At the B2GP-PLYP-D3(BJ)//ωB97X-D3(BJ) level, gaseous MoOFCl⁻ (doublet, anion of: chlorofluorooxomolybdenum) shows a quartet-state electronic energy with respect to the doublet state of 0.39 eV.

At the ωB97M-V/C-PCM//B3LYP-D4 level, the aqueous cleavage of the Si-N bond of Si(NH2)3-NHSi(OH)3 (a cluster model of silicon nitride) by OH⁻ (3 further explicit waters, etchant at 1 mol/L, associative path) (remark: this method missed its lab check; ωB97M-V's Si-N barriers are far below those from measured etch rates) shows a Gibbs free energy barrier at 25 °C (largest rise from the reactants or any preceding minimum) of 57.6 kJ mol⁻¹ and a base-10 logarithm of the per-bond Eyring rate in s⁻¹ at 25 °C and an etchant concentration of 1 mol L⁻¹ of 2.7.

At the r2SCAN molecular dynamics level, the recoil ejection of O from the surface of α-cristobalite SiO$_2$(101) at a coverage of 4.9 F/nm² (kick 50° from the outward normal at a random open azimuth to the O atom, which has 2 O-Si bonds to the surface and lies 1.42 Å below the highest atom, 1.63 nm² cell at 0 K, one trajectory after a recoil of 14.05 eV) shows a kinetic energy of the oxygen atom's motion normal to the surface at 136.83 fs into the trajectory of 0.30 eV and a kinetic energy of the oxygen atom's motion normal to the surface at 163.83 fs into the trajectory of 0.30 eV.

According to r2SCAN+rVV10, the etch step (*Si)3Si• + CF3I(g) → (*Si)3SiI + CF3(g) (the dangling bond taking I from CF3I) on Si(111), with one F on each top Si atom (1.15 nm² cell) (remark: not checked against measurements) has an adsorption energy E$_{ads}$ prior to reaction, with negative values for exothermic adsorption of -0.39 eV, an energy of the separated products relative to the separated reactants of -0.65 eV, a reaction energy from the separated reactants to the adsorbed products, before desorption of -0.84 eV and an energy change on desorption of the gaseous product of 0.18 eV.

According to HSE06 on r2SCAN geometries, an In atom (bonded to 5 O and 1 H; to 6 O without the defect; 2.08 Å from the defect) at an O vacancy holding one H (charge -1; as H on metal; the missing O was bonded to 1 In and 2 Ga; nearest metals Ga at 1.9 Å, Ga at 2.1 Å, In at 2.2 Å, In at 3.5 Å and Ga at 3.7 Å) in amorphous indium-gallium oxide (1:1 In:Ga) (remark: such values missed their lab check, which had only other elements; a learned potential made the glass; metals trap two of the electrons, and in HSE06 such forms are almost never as stable as charge +1) has a ¹¹⁵In C_Q of 310 MHz.

At the r2SCAN level, cubic CdTe (cadmium telluride) (F$\bar{4}$3m, No. 216) (in shear on (111) along [11-2], other stresses relaxed) shows an interatomic distance of the most elongated Cd-Te neighbor pair at 54.2% applied shear strain of 2.978 Å and an interatomic distance of the most elongated Cd-Te neighbor pair at 56% applied shear strain of 2.985 Å.

According to LAK on r2SCAN geometries, a Zn atom (bonded to 4 O; 3.28 Å from the defect) at interstitial H (charge -1; as a hydroxyl; nearest metals Zn at 2.6 Å, In at 2.7 Å, In at 2.7 Å, In at 2.8 Å and Zn at 3.0 Å) in amorphous In-Ga-Zn oxide (In:Ga:Zn = 2:1:2) (remark: such values missed their lab check; a learned potential made the glass; metals trap two of the electrons, and in HSE06 such forms are almost never as stable as charge +1; includes a lasting rearrangement of the glass) has a QCC C_Q for Zn-67 of 32.1 MHz.

According to rev-vdW-DF2//r2SCAN+rVV10, the reaction Al* + 3 F* + Zn(C2H5)2(g) → AlF2(C2H5)(g) + ZnF(C2H5)(g) at the added Al atom (originally bonded to 5 F) on α-AlF3(01-12) with one added AlF3 unit (1.92 nm² cell) (remark: r2SCAN+rVV10 missed its lab check on which materials etch) has a ΔE$_{rxn}$ per atom removed (overall reaction) of 3.34 eV.

At the r2SCAN level, trigonal La$_2$O$_3$ (lanthanum oxide) (P$\bar{3}$m1, No. 164) (A-type structure, in tension along [10-10], other stresses relaxed) shows a transverse strain ε$_⊥$ orthogonal to [$\bar{1}$2$\bar{1}$0] and the load under an applied tensile strain of 26.2% of -7.0 % and a transverse strain ε$_⊥$ orthogonal to [$\bar{1}$2$\bar{1}$0] and the load under an applied tensile strain of 27.5% of -10.4 %.

At the r2SCAN level, cubic Al (aluminum) (Fm$\bar{3}$m, No. 225) (in shear on (001) along [110], other stresses relaxed) (remark: past the first instability in r2SCAN) shows a bond length d of the most stretched Al–Al pair at a shear strain of 21% of 3.110 Å, a bond length d of the most stretched Al–Al pair at a shear strain of 22.5% of 3.135 Å, a bond length d of the most stretched Al–Al pair at a shear strain of 24.5% of 3.170 Å and a bond length d of the most stretched Al–Al pair at a shear strain of 28% of 3.231 Å.

At the r2SCAN level, oxygen segregated at the Mo(110)∥N-terminated wz-AlN(000$\bar{1}$) coincidence interface (most stable interstitial site, one solute atom per 0.84 nm², matched at 6:5 surface cells, rotated by 19.5°, AlN strained by 1.4% and -0.6%) (remark: not checked against measurements; an idealized interface, with no sites tried inside the AlN; a lower, rearranged form isn't counted) shows an E$_{seg}$ relative to an interstitial site in bulk Mo (negative if bound) of -2.23 eV.

According to rev-vdW-DF2, the reaction Si(CH3)3(N(C(CH3)(NCH3))(CH3))* → Si(CH3)2(N(C(CH3)(NCH3))(CH3))* + CH3* on Ru(0001) has a Si–C distance in the transition state, breaking bond of 1.99 Å, a magnitude of the imaginary frequency at the transition state in the rigid-slab approximation of 184 1/cm, a Bader charge on the adsorbate in the transition state (net) of -0.30 e and a change in forward activation energy on including zero-point energy of -0.03 eV.

At the LDA on r2SCAN+rVV10 geometries level, a shorted capacitor of polar (Pca21) Hf0.5Zr0.5O2 (001) between Ti-ended TiN(111) electrodes (8 cation planes thick, ordered alloy, rock-salt TiN strained to fit the film, abrupt single-domain model, polarization counted from cubic fluorite, with 1/6 O removed for each outermost cation at its top interface, at the bottom electrode) (remark: the same calculation in r2SCAN+rVV10 missed its lab check; a band edge is near the Fermi level in r2SCAN+rVV10, so carriers may spill into the film; includes any change in the interface's bonding) shows an n-type Schottky barrier for P away from the electrode relative to P toward it of 0.25 eV.

According to PBE0-D3(BJ)/SMD//B3LYP-D4, the aqueous cleavage of the Ge-O bond of Ge(OH)3-OGe(OH)3 (a cluster model of GeO2) by acid hydrolysis with H3O⁺ (3 further explicit waters, etchant at 1 mol/L, associative path) (remark: this method missed its lab check; probably too high, as the hydronium must stay beside the bond) has a Gibbs free energy barrier at 25 °C (largest rise from the reactants or any preceding minimum) of 52.9 kJ mol⁻¹ and a base-10 logarithm of the per-bond Eyring rate in s⁻¹ at 25 °C and an etchant concentration of 1 mol L⁻¹ of 3.5.

According to HSE06 on r2SCAN+rVV10 geometries, wurtzite-type Ga$_{0.75}$Sc$_{0.25}$N with gadolinium substituted on 2.08% of the cation sites (stress-free, one quasi-random Ga35Sc12GdN48 cell, lowest unconstrained path found for polarization reversal in 48 formula units) (remark: 4f levels left out) has a theoretical E$_g$ (at the transition state) of 3.22 eV.

According to r2SCAN, H trapped at a vacancy of Mo in MoP (P-6m2) (H next to 2 Mo) has an energy quantum of the softest of the three localised hydrogen vibrations with the host held fixed of 87 meV, a H vibrational energy ħω (middle of three modes, frozen host lattice) of 145 meV and a highest of the three localised-mode energies of hydrogen (frozen host) of 145 meV.

At the HSE06 on r2SCAN geometries level, an O atom (bonded to 3 In and 1 Zn; 3.53 Å from the defect) at an O vacancy (charge 0; the missing O was bonded to 1 In and 2 Ga; nearest metals Ga at 1.6 Å, Ga at 1.8 Å, In at 2.3 Å, Zn at 2.9 Å and Zn at 3.0 Å) in InGaZnO$_4$ (amorphous) (remark: such values missed their lab check; a learned potential made the glass) shows a ¹⁷O C_Q of -2.56 MHz.

According to vdW-DF2, TiCl$_4$ adsorbed on the bare (111) facet of Rh (coverage 1.01 per nm², intact) has a shortest Ti_ads–Rh_surf bond distance of 2.20 Å.

At the r2SCAN level, hcp Ru(0001) roughened by 0.5 monolayer of its own atoms on random lattice sites and then under a thin melt-quenched RuO2 layer (layer of 41 atoms per nm², mean of 2 samples, 101 Å² surface cell) (remark: not checked against measurements; a learned potential made the layer) shows a fraction of reflected electrons with conserved in-plane wavevector of 0.18 and a proportion of electrons scattered into another band on reflection of 0.65.

According to TASK on r2SCAN geometries, InAs (F-43m) with Te on 1.56% of the As sites (2.8×10²⁰ cm⁻³) (periodic array of neutral dopants, at the undoped r2SCAN+rVV10 lattice, no spin-orbit coupling) (remark: not checked against measurements) has a zone-folding-corrected Fermi velocity ratio v$_F$(doped)/v$_F$(undoped band) of 1, an unfolded-band spectral weight at k$_F$ of 99 %, a relative Te weight in the band's Fermi-surface states of 0.9 % and a contribution of the replaced host atom to the band at the Fermi surface before doping of 0.7 %.

At the HSE06 level, Mn_Mo+V_Te defect complex in free-standing 2H-MoTe$_2$ single layer (remark: may be a broken-symmetry spin state; such sites, shapes and spins missed their lab check) shows a total spin magnetization for charge state -1 of 4 Bohr magnetons.

According to ωB97X-D3(BJ), the first-order saddle point along the gas-phase oxidative-addition pathway from RhCl(PF3)2 + CH3OH to RhH(CH3O)Cl(PF3)2 (singlet PES) has an absolute frequency of the imaginary mode of 1040 1/cm and a net charge of the first reactant fragment from Hirshfeld population analysis of 0.15 e.

According to r2SCAN + T-matrix, Ge$_\text{Al}$ in sapphire (alumina) (charge -3, Ge relaxed off the site) (remark: not checked against measurements; the defect's scattering is probably a little low; a weak resonance can come from the cell's size) has a resonance frequency for phonon scattering of 3.0 THz.

At the rev-vdW-DF2//r2SCAN+rVV10 level, the reaction In(CH3)3(g) → In(CH3)2* + CH3* (dissociative adsorption; In(CH3)2 goes to the N rest atom and CH3 to the Al adatom) at an adatom and the nearest rest atom (bare Al and bare N) on clean AlN(000-1)-2×2 with Al adatoms (1.00 nm² cell) (remark: not checked against measurements; other bonds change too) shows a product energy referenced to the separated reactants of -4.36 eV.